GaN, vacant gallium site, μ_tot(q = -2) = 1 μB, μ_tot(q = -3) = 0 μB; DD-r2SCAN; transition level above valence band (-2/-3): 2.50 eV; transition level below conduction band (-2/-3): 1.19 eV
HfSb [P2₁3, No. 198], DFT-r2SCAN optimised crystal structure; HSE06 hybrid DFT; mean Fermi velocity: 7.07 ×10⁵ m/s
NiHCl(a) → NiCl(a) + H(a) on NiAl(110)-Al/Ni; rev-vdW-DF2 (remark: this method puts whole depositions too far uphill); reaction energy (each species adsorbed separately): 0.12 eV
CoSi₂ [Fm3̄m, No. 225], unsupported (111) film with a thickness of 0.31 nm, made, 3-atomic-layer slab, both surfaces Si-terminated, unrelaxed spacing of 0.77 Å to the subsurface Co layer, T = 300 K, transport along [101̄]; PBEsol on rescaled r2SCAN geometries (remark: not checked against measurements); ballistic conductance per width: 4.42 G₀/nm; ballistic conductance per cross-sectional area: 1.12 ×10¹⁵ S/m²; ratio to the bulk's ballistic conductance per area: 1.39; ratio to the bulk's conductivity (at the same constant relaxation time): 1.49
bare Cu(111), reaction IiPr → C9H15N2* + H* (by C-H scission; IiPr = 1,3-diisopropylimidazol-2-ylidene), 1.48 nm² cell; optB88-vdW//r2SCAN+rVV10 (remark: not checked against measurements); reaction energy (from the separated reactants to the adsorbed products, with the surface annealed): -1.25 eV
reaction Ir(MeCp)(chd)* → Ir(cyclo[CH2CHCHCHCHCH])(MeCp)* + H* on Ir(211), chd: 1,3-cyclohexadiene; optB88-vdW//rev-vdW-DF2 (remark: this method puts whole depositions too far uphill; a pose with a barely broken bond is lower); reaction energy (each species adsorbed separately): -1.18 eV
regular In–O bond near the a-SiO₂/a-InGaZnO₄ interface (model 2), 0.4 Å into the amorphous SiO2 from interface 1, total charge 0, reaction: among the atoms of In-O + HCl, a step that breaks In-O, In-O and In-O and forms In-O, In-O, In-Cl and Zn-O; r2SCAN meta-GGA (remark: one path at one site in one model; an end point may not be fully relaxed; may include a change elsewhere in the stack; not checked against measurements); energy of the initial state relative to the neutral site alone and HCl in the gas: 0.79 eV; energy of the final state relative to the neutral site alone and HCl in the gas: 0.82 eV
SiCO glass without hydrogen (carbon content 9 at.%, represented by Si₄₂C₁₀O₆₄), one CO molecule, at one cell's bottleneck, in a ring of 12 Si, 1 C and 11 O atoms, centred 2.84 Å from the nearest atom of the undisturbed glass, closest contact C to O 2.85 Å, at the transition state; r2SCAN+rVV10 (remark: the glass is a bond-switching model; for the intact gas, which may also react with the glass); Bader charge of the molecule: 0.00 e; bond length in the molecule: 1.137 Å; largest displacement of an atom of the glass: 0.04 Å; strain energy of the glass: 0.00 eV
Si-O bond breaking by OH⁻(aq) in SiO₂ modeled as a Si(OH)₂F-OSi(OH)₃ cluster, 6 extra explicit H2O, [etchant] = 1 M, associative pathway; ωB97M-V/SMD//B3LYP-D4 (remark: this method missed its lab check); Gibbs energy of the reactant complex relative to the separated reactants (25 °C): -41.0 kJ/mol; Gibbs energy of the first transition state relative to the separated reactants (Si-O forms and H transfer, 25 °C): -16.1 kJ/mol; Gibbs energy of the intermediate relative to the separated reactants (adduct, 25 °C): -44.8 kJ/mol; Gibbs energy of the second transition state relative to the separated reactants (Si-O breaks, 25 °C): -1.2 kJ/mol; Gibbs energy of the product complex relative to the separated reactants (25 °C): -33.8 kJ/mol
isolated neutral Cu–Tc atom pair, lowest electronic state found, relative to the separated-atom limit; scalar-relativistic ωB97M-V (remark: not checked against measurements); interaction energy (2.2 Å apart): -1.263 eV
a-InGaZnO₄ at a low density of 4.75 g/cm³, Zn atom (neighbours O at 1.89, 1.94 and 2.16 Å; H at 1.82 Å; nearest metal Zn at 2.83 Å; 1.82 Å from the defect) at an O vacancy holding two H (charge 0; as two H on metals; the missing O was bonded to 1 In and 3 Zn; nearest metals Zn at 1.9 Å, In at 2.0 Å, Zn at 2.1 Å, Zn at 2.9 Å and Zn at 3.1 Å); r2SCAN ΔSCF (remark: not checked against measurements; a learned potential made the glass); core-level Zn 2p binding-energy shift (relative to its element's mean in the defect-free film): 0.41 eV
a-Si₃N₄ with an areal density of 4.3 per nm² for NH₂ and 4.3 per nm² for NH, isopropanol adsorbed, surface cell area 1.16 nm², p = 10 Pa; transition-state theory on HSE06-D3(BJ)//r2SCAN+rVV10 (remark: not checked against measurements; one patch of a glass that a learned potential made; the slab has a lower form); log10 of the equilibrium fractional coverage by the intact molecule, ignoring reactions (250 °C): -4.6
Ge-Si bond breaking by HF₂⁻(aq) in SiGe modeled as a Ge(GeH₃)₂(OH)-SiH₃ cluster, 3 additional explicit water molecules, 1 M etchant, direct pathway without adduct formation; LC-ωPBE-D3(BJ)/SMD//B3LYP-D4 (remark: this method missed its lab check; ωB97M-V's barriers for Ge and SiGe are far above those from measured etch rates); Gibbs energy barrier at 25 °C (largest rise from the reactants or any minimum reached first): 161.4 kJ/mol; log10 of the Eyring rate per bond in s⁻¹ (25 °C, 1 mol/L of etchant): -15.5
O at the coincidence interface of Cu(111) with O-terminated α-Al2O3(0001), substituting for Cu 1.8 Å from the interface plane, one solute atom per 0.72 nm², matched at 13:4 surface cells, rotated by 13.9°, Al2O3 strained by -4.2% and -4.2%; r2SCAN meta-GGA (remark: not checked against measurements; an idealized interface, with no sites tried inside the Al2O3; the host has moments that may be an artifact; the solute relaxes over 1 Å off that site); segregation energy from an interstitial site in bulk Cu (negative if bound): -0.87 eV
polar Pca2₁ phase of ZrO₂ with 3.12 cat.% C, mechanically free, single Zr₃₁CO₆₄ SQS, monodomain, long axis as 1, polarization as 3, sign of P taken from the fluorite reference; HSE06 hybrid DFT (remark: not checked against measurements); elastic constant C11: 331 GPa; elastic constant C22: 379 GPa; elastic constant C33: 384 GPa; elastic constant C23: 125 GPa; elastic constant C13: 99 GPa; elastic constant C12: 124 GPa
isolated neutral Y–Os atom pair, lowest electronic state found, relative to the separated-atom limit; scalar-relativistic r2SCAN (remark: not checked against measurements; lacks spin-orbit coupling, which matters here); interaction energy (1.8 Å apart): -1.329 eV; interaction energy (2 Å apart): -3.767 eV